Al₂NP in P3m1 was studied in PET-OMAD-S (machine-learned potential), where its V/N equals 15.0 Å³/atom.